First-principles data

HSE06 gives RaAs2O6 (P-31m) a CBM effective mass of 0.40 m_e. r2SCAN gives Al<sub>3</sub>GaInP<sub>5</sub> (#160) a CBM effective mass of 0.36 m_e. PBEsol predicts that CuSrBaAsO (#8) has a CBM effective mass of 0.88 m_e. rVV10 gives PbH<sub>3</sub>BrClF (#62) (under 2 GPa pressure) a CBM effective mass of 0.89 m_e. rVV10 gives indium monoselenide (#12) (-1.5% biaxial (100) strain at constant perpendicular cell length) (remark: doubtful: it relaxed to a cell whose proportions differ from the given one's by over 8%) a CBM effective mass of 0.21 m_e. Experimentally, unstrained InSe (phase not stated) has an electron mass of 0.143 m_e. r2SCAN+D3(BJ)-ATM predicts that CCl2F3I (Cmce) (+2.4% uniaxial strain along [001]) (remark: doubtful) has a CBM effective mass of 3.12 m_e. PBEsol predicts that AgCuAsO<sub>3</sub> (#7) has a CBM effective mass of 2.58 m_e. rVV10 gives SnPbS<sub>2</sub> (#38) (+1% biaxial (001) strain at constant perpendicular cell length) a CBM effective mass of 0.16 m_e.